DFT results

When Mg9MnO10 in Cmmm is calculated with DFT-r2SCAN, the shear elastic modulus is 123 GPa and the modulus of elasticity is 296 GPa.